| crystal | system | method | remark | ionization potential [eV] |
|---|---|---|---|---|
| RhBr3 | S substituting for Br in a sheet, 1 in 24 | HISS | doubtful | 7.75 |